ωB97X-D3(BJ) gives the gas-phase protolysis MoCp2Cl2 + N2H4 → Mo(NH2NH)Cp2Cl + HCl a TS entropy at 298 K and 1 bar relative to separated reactants (singlet pathway, step 2 of 2) of -169.4 J/(mol K) and a ΔZPE‡ relative to separated reactants (singlet path, step 2 of 2) of -9.5 kJ/mol.
HSE06 on r2SCAN geometries gives a Zn atom (bonded to 4 O at 1.94 to 2.02 Å) in amorphous In-Ga-Zn oxide (In:Ga:Zn = 1:1:4) (defect-free, quenched sample 5) (remark: such values missed their lab check; a learned potential made the glass) a ⁶⁷Zn quadrupolar coupling constant C_Q of -10.6 MHz.
HSE06 on r2SCAN geometries gives a Ga atom (neighbours O at 1.82, 1.83, 1.83 and 1.94 Å; nearest metal In at 3.06 Å; 3.17 Å from the defect) at interstitial H (charge +1; as a hydroxyl; nearest metals Ga at 2.5 Å, In at 2.5 Å, Ga at 2.7 Å, In at 2.7 Å and Ga at 3.0 Å) in a-In-Ga-O (cation ratio In:Ga = 3:1) (remark: such values missed their lab check; a learned potential made the glass; includes a lasting rearrangement of the glass) a C_Q (e²qQ/h) of ⁷¹Ga of 27.0 MHz and an EFG tensor asymmetry of 0.07.
LAK with a full core hole on r2SCAN geometries predicts that an O atom (neighbours Ga at 1.92 Å (which has 5 O), Zn at 1.98 Å (5 O), In at 2.08 Å (6 O)) in a-InGaZnO4 obtained at a quenching rate of 270 K ps⁻¹ (melt-quench model no. 8, without defects, 1 eV smearing, energy calibration from the experimental ZnO peak position) (remark: such values missed their lab check; a learned potential made the glass) has an O K-edge onset energy (σ = 0.25 Mb) of 531.66 eV, a normalized first moment of the O K-edge XAS spectrum over 528–548 eV of 538.41 eV, an O K-edge XAS peak position (1st of 4 peaks) of 533.1 eV, a photon energy of O K-edge absorption peak 2 of 4 of 537.3 eV, a position of the 3rd of 4 oxygen K-edge X-ray absorption peaks of 538.9 eV and an O K-edge XANES peak energy (peak 4 of 4) of 541.0 eV.
hybrid DFT (HSE06) gives an O vacancy near the interface of orthorhombic HfO2(100) on amorphous SiO2 (0.3 Å into the orthorhombic HfO2 from interface 1, at a site bonded to 2 Hf + 1 Si) (remark: one site in one model; this method missed its lab check) a vertical -1→-2 CTL above the VBM of o-HfO2 of 6.06 eV, a Franck-Condon relaxation energy in charge state -2 after the vertical transition from -1 of 0.93 eV, a vertical -2→-1 CTL above the VBM of o-HfO2 of 4.13 eV, a Franck-Condon relaxation energy in charge state -1 after the vertical transition from -2 of 1.00 eV and a configuration coordinate displacement ΔQ for the -1/-2 transition of 3.0 amu^½ Å.
optB88-vdW//rev-vdW-DF2 gives the reaction RhCp(CO)2* + O* → Rh(cyclo[CCHCHCHCH])(CO)2* + OH* on Rh(100) (remark: the same calculation in rev-vdW-DF2 missed its lab check; an adsorbate's ring lies on the surface, and has nearly left its metal) a ΔE‡ from the separately adsorbed reactants of 1.20 eV.
r2SCAN+rVV10 gives the ligand transfer Cl* + Sn(acac)2 → acac* + SnCl(acac), which hands acac to a top Cu atom (originally bonded to 3 Cl) on CuCl(110) (1.60 nm² cell) (remark: the product has a lower form; the whole slab distorted, so it may not be the real surface) a ZPVE correction to ΔE_rxn (separated products relative to separated reactants) of 0.00 eV.
DD-RSH-CAM gives I substituting for Sb in zincblende aluminum antimonide (remark: a further charge may be stable) a q_max (stable charge states) of 2 e.